{"formula": "Bi1 Eu1 O6 Ra2", "sg": "C2/m", "xc": "r2SCAN meta-GGA", "net magnetic moment μ [μ_B/atom]": 0.00}
{"formula": "Cs3 Li1 O16 Ti7", "sg": "P1", "case": "vanadium at the Li position, defect formation energy minimized over growth conditions", "xc": "r²SCAN with HSE06 band edges", "remark": "further charges may be stable", "E_f(q = 0, E_F = E_VBM) [eV]": 0.17}
{"formula": "La2 Mg1 Ni1 O6", "sg": "R-3", "case": "Cr_Ni center, defect formation energy minimized over growth conditions", "xc": "r²SCAN with HSE06 band edges", "E_f(q = +1, E_F = E_VBM) [eV]": -1.43, "E_f(q = 0, E_F = E_VBM) [eV]": 0.05, "E_f(q = -1, E_F = E_VBM) [eV]": 2.38}
{"formula": "Al3 In1 Sb4", "sg": "P-43m", "case": "Ce_In center", "xc": "r²SCAN+rVV10 with HSE06 band edges", "zero-phonon line energy E_ZPL for capture of a hole by the defect with charge -1 [eV]": 1.31, "lattice relaxation energy for hole capture by the -1 charge state [eV]": 0.12, "average phonon energy for hole capture in charge state -1 [meV]": 25, "PL band maximum ħω_max for radiative capture of a VBM hole in charge state -1 [eV]": 1.20, "emission FWHM at room temperature for hole capture in charge state -1 [eV]": 0.19}
{"formula": "Li2 Mg3 Mn1 O6", "sg": "C2/m", "xc": "r²SCAN+SOC", "m_orb(Mn) for M ∥ b [μB]": -0.013, "orbital moment μ_L of Mn for spins parallel to [1 0 −0.10] [μB]": -0.014}
{"formula": "Bi1 Hf2", "sg": "I4/mmm", "xc": "r2SCAN meta-GGA", "E_form [eV per atom]": -0.17}
{"formula": "TiMn₂ Laves phase", "xc": "DFT (PBE)", "m_spin(Ti) [μB]": 0.00, "m_spin(Mn) [μB]": 0.00}
{"formula": "Ag1 Au4 V1", "sg": "Pmmm", "xc": "r2SCAN meta-GGA", "η_Q(V)": 0.89}